Iron in an interstitial position (Fe_i) in α-quartz SiO2 (#154) (charge +2, spin 2, about C1 symmetry, nucleus: Si with 4 O at 1.58 to 1.67 Å, 2.85 Å from the atom with the most spin, mean of 2 alike) was studied in r²SCAN on HSE06 geometries, where its net spin on the atom (in its Voronoi cell) equals 0.001 electrons.
Nickel in an interstitial position (Ni_i) in 4H-SiC (#186) (4H polytype, charge +2, spin 1, about C3v symmetry, nucleus: Ni with 6 C at 2.08 to 2.26 Å and 6 Si at 2.15 to 2.56 Å, part of the defect and with the most spin) was studied in DD-PBE0 on HSE06 geometries, where its net spin on the atom (in its Voronoi cell) equals 1.195 electrons.
A manganese substitutional on hafnium (Mn_Hf) in m-HfO2 (charge +1, spin 2, about C1 symmetry, nucleus: Hf with 7 O at 2.04 to 2.22 Å, 3.1 Å from the atom with the most spin) was studied in PBEsol on HSE06 geometries (remark: the ground state is unsure), where its net spin on the atom (in its Voronoi cell) equals 0.005 electrons.
A pair made of iron in an interstitial position and a substitutional gallium impurity (Fe_i–Ga_Si) in Si-I (charge 0, spin 3/2, about C3v symmetry, nucleus: Si with 3 Si at 2.35 to 2.39 Å, 1 Ga at 2.44 Å and 1 Fe at 2.69 Å, 2.69 Å from the atom with the most spin, mean of 3 alike) was studied in PBEsol on HSE06 geometries, where its net spin on the atom (in its Voronoi cell) equals 0.041 electrons.
A phosphorus-site vacancy (V_P) in cubic GaP (charge 0, spin 1/2, about Cs symmetry, nucleus: Ga with 3 P at 2.39 to 2.49 Å, 3.59 Å from the atom with the most spin) was studied in DD-PBE0 on HSE06 geometries (remark: this charge is never the stable one), where its net spin on the atom (in its Voronoi cell) equals 0.065 electrons.
An iron substitutional on hafnium (Fe_Hf) in ordered Hf0.5Zr0.5O2 (#7) (polar orthorhombic phase, Hf and Zr in alternate (001) planes, charge 0, spin 3, about C1 symmetry, nucleus: Fe with 6 O at 2.03 to 2.09 Å, part of the defect and with the most spin) was studied in PBEsol on HSE06 geometries (remark: a lower, rearranged state exists; not a gapped ground state in this method), where its net spin on the atom (in its Voronoi cell) equals 4.051 electrons.
A zirconium substitutional on aluminum (Zr_Al) in corundum (Al2O3) (charge -1, spin 1, about C3 symmetry, nucleus: Zr with 6 O at 2.12 to 2.23 Å, part of the defect and with the most spin) was studied in HSE06, where its net spin on the atom (in its Voronoi cell) equals 1.324 electrons, its net s spin on the atom (in its PAW sphere) equals 0.096 electrons, its net p spin on the atom (in its PAW sphere) equals -0.003 electrons, its net d spin on the atom (in its PAW sphere) equals 1.006 electrons and its net f spin on the atom (in its PAW sphere) equals 0.001 electrons.
A pair made of a carbon substitutional on nitrogen and a boron substitutional on silicon (C_N–B_Si) in β-Si3N4 (charge +1, spin 1/2, on the N site with 3 Si at a mean 1.73 Å, about C1 symmetry, nucleus: Si with 3 N at 1.71 to 1.73 Å and 1 C at 1.88 Å, 1.88 Å from the atom with the most spin) was studied in PBEsol on HSE06 geometries, where its net spin on the atom (in its Voronoi cell) equals 0.007 electrons.
A manganese substitutional on zinc (Mn_Zn) in wurtzite ZnO (charge +1, spin 2, about Cs symmetry, nucleus: Mn with 4 O at 1.88 to 1.94 Å, part of the defect and with the most spin) was studied in DD-PBE0 on HSE06 geometries, where its net spin on the atom (in its Voronoi cell) equals 3.723 electrons.
Within DD-PBE0 on HSE06 geometries, a silicon-site vacancy (V_Si) in sinoite (Si2N2O) (charge -3, spin 1/2, about C1 symmetry, nucleus: Si with 3 N at 1.63 to 1.77 Å and 1 O at 1.65 Å, 3.01 Å from the atom with the most spin) is found to have a net spin on the atom (in its Voronoi cell) of -0.004 electrons.
Within DD-PBE0 on HSE06 geometries, a vacancy of Si in zinc-blende SiGe (F-43m) (an ordered alloy, charge -2, spin 1, about C3v symmetry, nucleus: Si with 4 Ge at 2.40 to 2.41 Å, 2.41 Å from the atom with the most spin, mean of 3 alike) (remark: the ground state is unsure) is found to have a net spin on the atom (in its Voronoi cell) of 0.030 electrons.
Within DD-PBE0 on HSE06 geometries, a pair made of a lanthanum-site vacancy and a nitrogen substitutional on oxygen (V_La–N_O) in hexagonal La2O3 (#164) (charge +1, spin 1/2, on the O site with 4 La at a mean 2.39 Å, about C1 symmetry, nucleus: La with 7 O at 2.35 to 2.68 Å and 1 N at 3.24 Å, 3.24 Å from the atom with the most spin) is found to have a net spin on the atom (in its Voronoi cell) of 0.004 electrons.
Within DD-PBE0 on HSE06 geometries, a vacancy of Ga in zinc-blende GaAs (F-43m) (charge 0, spin 3/2, about C3v symmetry, nucleus: As with 4 Ga at 2.45 to 2.47 Å, 4.02 Å from the atom with the most spin, mean of 3 alike) is found to have a net spin on the atom (in its Voronoi cell) of 0.043 electrons.
A substitutional copper impurity (Cu_C) in diamond (C) (charge -1, spin 1, about C2v symmetry, nucleus: C with 4 C at 1.53 to 1.55 Å, 3.86 Å from the atom with the most spin, mean of 4 alike) was studied in r²SCAN on HSE06 geometries, where its net spin on the atom (in its Voronoi cell) equals 0.017 electrons.
Within PBEsol on HSE06 geometries, a pair made of an oxygen-site vacancy and an aluminum substitutional on titanium (V_O–Al_Ti) in rutile TiO2 (#136) (charge 0, spin 1/2, about C1 symmetry, nucleus: Ti with 6 O at 1.99 to 2.08 Å, with the most spin) is found to have a net spin on the atom (in its Voronoi cell) of 0.405 electrons.
Within DD-PBE0 on HSE06 geometries, interstitial Zr in monoclinic ZrO2 (P21/c) (charge -1, spin 1/2, about C1 symmetry, nucleus: Zr with 7 O at 2.04 to 2.29 Å, 3.37 Å from the atom with the most spin) is found to have a net spin on the atom (in its Voronoi cell) of 0.011 electrons.
A pair made of a nitrogen-site vacancy and an iron substitutional on gallium (V_N–Fe_Ga) in wurtzite GaN (charge +3, spin 5/2, about C3v symmetry, nucleus: Ga with 4 N at 1.91 to 2.00 Å and 1 Fe at 2.71 Å, 2.71 Å from the atom with the most spin, mean of 3 alike) was studied in DD-PBE0 on HSE06 geometries, where its net spin on the atom (in its Voronoi cell) equals 0.004 electrons.